Simulation summary

We ran ωB97X-D3(BJ) on the reactant complex of the gas-phase ligand exchange ScCl3 + SiH(CH3)3 → ScHCl2 + SiCl(CH3)3 (singlet) and found that its Sc-Cl distance (bond that the reaction breaks) is 2.29 Å, its Sc-Cl Mayer bond order (bond that the reaction breaks) is 1.01, its Si-H distance (bond that the reaction breaks) is 1.53 Å, its Si-H Mayer bond order (bond that the reaction breaks) is 0.64, its Sc-H distance (bond that the reaction forms) is 2.00 Å and its Sc-H Mayer bond order (bond that the reaction forms) is 0.29.

When a surface Si atom (bonded to 3 Co and 2 Si, and to C and Mg of the adsorbate; level with the adsorbate-free surface's top heavy atom) beside intact adsorbed MgCp2 on pristine CoSi2(111) terminated by a complete Si–Co–Si triple layer (coverage 0.91 per nm²) is calculated with r2SCAN ΔSCF on r2SCAN+rVV10 geometries (remark: its lab check passed, but had no case like this; partly dissociated, with a bond stretched by over 18%), the core-level Si 2p3/2 binding energy (from the Fermi level, calibrated to one measured line) is 99.26 eV, the core-level Si 2p3/2 binding-energy shift (relative to the substrate's own line) is -0.13 eV, the initial-state part of the Si 2p3/2 shift (relative to the substrate's own line) is -0.06 eV and the final-state (screening) part of the Si 2p3/2 shift (relative to the substrate's own line) is -0.07 eV.

When an O atom (bonded to 1 In and 3 Zn; 2.93 Å from the defect) (the lower in coupling of 2 such) at an O vacancy holding one H (charge -1; as H on metal; the missing O was bonded to 1 In and 3 Zn; nearest metals In at 1.9 Å, Zn at 1.9 Å, Zn at 2.3 Å, Zn at 2.4 Å and Zn at 3.6 Å) in amorphous In-Zn oxide (In:Zn = 1:2) is calculated with HSE06 on r2SCAN geometries (remark: such values missed their lab check; a learned potential made the glass; it may ionize in a larger cell; metals trap two of the electrons, and in HSE06 such forms are almost never as stable as charge +1), the quadrupole coupling C_Q of ¹⁷O is -2.68 MHz.

We ran harmonic transition-state theory on r2SCAN+rVV10//rev-vdW-DF2 on the reaction CH3NH* → CH2NH* + H* on Al/Ir-terminated IrAl(110) (remark: the same calculation in rev-vdW-DF2 missed its lab check on barriers) and found that its log10 of the forward rate constant in s⁻¹ (200 °C) is 8.2, its log10 of the forward rate constant in s⁻¹ (300 °C) is 8.9, its log10 of the forward rate constant in s⁻¹ (400 °C) is 9.5 and its log10 of the backward rate constant in s⁻¹ (300 °C, per site at unit coverages) is 4.8.

When a P-on-C substitution next to F at an interstitial site in 4H-silicon carbide (4H polytype, charge 0, on the C site with 4 Si at 1.88 to 1.90 Å, atom: F with 3 Si at 1.88 to 2.01 Å, 1 P at 2.25 Å and 5 C at 2.28 to 2.34 Å, part of the defect) is calculated with HSE06 ΔSCF on r2SCAN geometries (remark: such values missed their lab check, which had only other elements), the core-level F 1s binding-energy shift (relative to F on C's site at charge +1) is -2.61 eV.

We ran r2SCAN + one-dimensional multiphonon theory with HSE06 coupling on a Hf monovacancy in polar orthorhombic hafnium oxide in Pca21, No. 29 (net spin 1 μB at charge -3 and 0 μB at charge -4, in a metastable form at charge -4) (remark: one charge is never the lowest (negative U); from an extrapolated curve; other routes probably dominate; such values missed their lab check badly, and real capture can be far faster) and found that its direct multiphonon capture cross-section at 300 K (hole capture at charge -4) is 3.8e-15 cm².

We ran PBEsol ΔSCF on r2SCAN+rVV10 geometries on an Al atom (in AlCl3HHfO2; bonded to 2 O, and to 2 O of the surface) of the adsorbed product of the step Al-O-H* + HfCl4 → Al-O-HfCl3* + HCl (earlier: AlMe3 monomer binds at O-H and loses Me as CH4, then H2O replaces the grafted group's Me with OH, releasing CH4 (twice)) on SiO2(101) (α-cristobalite, single SiOH: 4.9 nm⁻²) (coverage 0.61 per nm²) (remark: not checked against measurements; the product may have lower forms) and found that its core-level Al 2p3/2 binding-energy shift (relative to Al bonded to 3 C in gaseous AlMe3) is 0.74 eV.

When the second transition state in the aqueous cleavage of the Si-N bond of Si(NHSiH3)3-NH2 (a cluster model of silicon nitride) by H3PO4 with H3O⁺ (3 further explicit waters, etchant at 1 mol/L, its parts already together, associative path; at this point: H transfer) is calculated with ωB97M-V/SMD//B3LYP-D4, the Si-N Wiberg bond order (bond to the leaving group) is 0.42, the intrinsic atomic orbital charge on the central Si is 1.70 e and the intrinsic atomic orbital charge on the leaving N is -0.76 e.

When the reaction P-O + HCl → P-Cl + H-O of one molecule with one P-O bond in PSG with a 1:8 P:Si atomic ratio (modeled as Si32P4O74) (at one 1.58 Å bond picked for a low product, with the attacked P bonded to 4 O, and the leaving O to 1 P and 1 Si at an angle of 143° to the bond, at the transition state) is calculated with r2SCAN+rVV10 (remark: the glass is a bond-switching model), the Bader charge of the attacked P is 3.41 e, the Bader charge of the leaving O is -1.44 e, the Bader charge of the molecule's Cl is -0.58 e and the Bader charge of the transferred H is 0.63 e.

We ran HSE06 on r2SCAN geometries on a Ga atom (with a share of the trapped electrons; neighbours O at 1.90, 1.90 and 1.91 Å; nearest metal Ga at 2.46 Å; 1.57 Å from the defect) at an O vacancy (charge 0; the missing O was bonded to 1 In and 2 Ga; nearest metals Ga at 1.3 Å, Ga at 1.6 Å, In at 2.2 Å, In at 3.4 Å and Ga at 3.4 Å) in a-InGaZnO (In:Ga:Zn = 1:4:1) (remark: such values missed their lab check; a learned potential made the glass; the sign means little, as η is near 1) and found that its quadrupole coupling C_Q of ⁷¹Ga is 19.9 MHz and its field-gradient asymmetry η is 0.88.

We ran r²SCAN on migration of the P interstitial in zircon (ZrSiO4) (path: the lowest for long-range travel along one line, charge -1) (remark: a rival form or path lies close; it may have changed its form; not checked against measurements) and found that its migration barrier at -2% biaxial strain in the (001) plane is 0.684 eV.

When the S–Y pair (neutral atoms, isolated) (lowest electronic state found, relative to the separate atoms) is calculated with scalar-relativistic LDA (remark: not checked against measurements), the interaction energy (0.2 Å apart) is 11367.6 eV, the interaction energy (0.25 Å apart) is 6957.1 eV, the interaction energy (0.3 Å apart) is 4537.3 eV, the interaction energy (0.35 Å apart) is 3134.5 eV, the interaction energy (0.4 Å apart) is 2261.8 eV and the interaction energy (0.45 Å apart) is 1643.3 eV.

When the etch step (*N)2(*NH)Si(CH3) + HF(g) → (*N)2SiF(CH3)···*NH2 (HF adding across the Si-N back bond (to *NH)) on β-Si3N4(0001) with NH2 and NH coverages of 6.0 and 6.0 nm⁻² (1.50 nm² cell) is calculated with HSE06-D3(BJ)//r2SCAN+rVV10 with a CCSD(T) cluster correction (remark: r2SCAN+rVV10 missed its lab check on barriers; a higher saddle may lie on the way), the activation barrier (from the adsorbed state) is 1.60 eV, the transition-state energy (relative to the separated reactants) is 0.89 eV and the reverse barrier is 0.24 eV.

When a Pt-on-Ga substitution in gallium arsenide (net spin 2 μB at charge +1 and 3 μB at charge 0) is calculated with DD-r2SCAN (remark: the spin is unsure; from an extrapolated curve; such barriers missed their lab check, and real ones can be far lower), the classical capture barrier from the configuration-coordinate curves (hole capture at charge 0) is 0.09 eV.

When the gas-phase reaction VI4 + H2O → VI3(OH) + HI is calculated with transition-state theory on r2SCAN-D4//PBE0-D3(BJ) (remark: not checked against measurements; the barrier from the reactants' complex may be much higher), the log10 of the rate per molecule in s⁻¹ under 100 Pa of the co-reactant (200 °C) is -0.5, the log10 of the rate per molecule in s⁻¹ under 100 Pa of the co-reactant (300 °C) is 0.2 and the log10 of the rate per molecule in s⁻¹ under 100 Pa of the co-reactant (400 °C) is 0.7.

When one Ar atom captured by the Sc monovacancy in scandium trialuminide in Pm-3m, No. 221 (Ar next to 12 Al) is calculated with r²SCAN, the vibrational energy ħω of Ar in the fixed host (lowest of three modes) is 26 meV, the vibrational energy ħω of Ar in the fixed host (middle of three modes) is 26 meV and the vibrational energy ħω of Ar in the fixed host (highest of three modes) is 26 meV.

We ran binary-encounter-Bethe (BEB) theory on Hartree-Fock orbitals with an ωB97M-V threshold on gaseous CH2Br2 (name: dibromomethane) (remark: not checked against measurements) and found that its peak total electron-impact ionization cross section is 10.4 Å² and its electron energy at the peak of the ionization cross section is 65 eV.

When BO* + * → B* + O* on W(110), with * a surface site is calculated with rev-vdW-DF2, the B-O distance in the transition state (breaking bond) is 1.92 Å, the magnitude of the transition state's imaginary frequency (rigid slab) is 437 cm-1, the net Bader charge on the adsorbate in the transition state is -1.47 e and the zero-point correction to the forward barrier is -0.05 eV.

When the reaction BH3(g) + H* → BH2* + H2(g) (exchange with a surface group; the two bonds swap partners) at a surface Si atom on H-covered Si0.75Ge0.25(001)-2×1, coherently strained to Si (−1.0% in-plane strain) (2.36 nm² cell) is calculated with RPBE//r2SCAN+rVV10 (remark: not checked against measurements; one random arrangement of the alloy; other bonds change too), the reaction energy (from the separated reactants to the separated products) is 0.03 eV.

When a N-on-O substitution in magnesium oxide (charge +2, spin 1/2, about C2v symmetry, nucleus: Mg with 5 O at 1.93 to 2.16 Å and 1 N at 1.98 Å, 1.98 Å from the atom with the most spin, mean of 2 alike) is calculated with DD-PBE0 on HSE06 geometries (remark: this charge is never the stable one; the isotropic part lacks core polarization), the isotropic ²⁵Mg hyperfine coupling a is 2.18 MHz and the axial ²⁵Mg hyperfine coupling b (A∥ = a + 2b) is -0.30 MHz.

We ran HSE06 on r2SCAN geometries on an O atom (bonded to 2 In and 1 Ga; 3.12 Å from the defect) at interstitial H (charge -1; as H on metal; nearest metals Zn at 1.6 Å, Zn at 1.7 Å, Ga at 3.0 Å, In at 3.1 Å and Zn at 3.1 Å) in low-density a-InGaZnO4 (ρ = 5.24 g/cm³) (remark: such values missed their lab check; a learned potential made the glass; usually not the lowest form at this charge; includes a lasting rearrangement of the glass; the sign means little, as η is near 1) and found that its quadrupole coupling C_Q of ¹⁷O is 4.72 MHz.

When the aqueous conversion of [In(C6H5N3)(H2O)5]³⁺ (octahedral, singlet, ligand bound by 1 ring N, protonated at ring N) to [In(C6H5N3)(H2O)7]³⁺ (square antiprismatic, singlet, ligand bound by 1 ring N, protonated at ring N) (balanced by liquid water; ligand, in any protonation state: benzotriazole) is calculated with LC-ωPBE-D3(BJ)/SMD//B3LYP-D4 with no outer waters (remark: not checked against measurements), the standard Gibbs energy change at 25 °C is 48.5 kJ/mol.

When an ordered alloy formed by replacing 1 out of every 16 Si atoms with O in silicon in Fd-3m, No. 227 (neutral Si15O cell of symmetry Imm2, in tension along [111], other stresses relaxed) is calculated with HSE06 on r2SCAN geometries (remark: the cell distorts with no load, and only one orientation of that was followed; on a coarse k-mesh that may miss the band edges), the band gap (from the highest filled to the lowest empty level, so zero if the guest adds carriers, at r2SCAN's highest stress) is 0.39 eV.

When tricarbonyl(trimethylenemethane)ruthenium adsorbed on a full inhibitor layer of 3-hexyne (bound by hexyne + H* → C6H11*; 2.7 per nm²), less one molecule per cell, on amorphous TiO2 with 4.1 OH/nm² (1.46 nm² cell) is calculated with transition-state theory on r2SCAN+rVV10 (remark: not checked against measurements; one patch of a glass that a learned potential made; with estimated vibrations), the Arrhenius activation energy of molecular desorption (250 °C) is 0.60 eV, the log10 of the prefactor of molecular desorption in s⁻¹ (250 °C) is 17.6, the log10 of the rate constant of molecular desorption in s⁻¹ (150 °C) is 10.3, the log10 of the rate constant of molecular desorption in s⁻¹ (250 °C) is 11.7 and the log10 of the rate constant of molecular desorption in s⁻¹ (350 °C) is 12.7.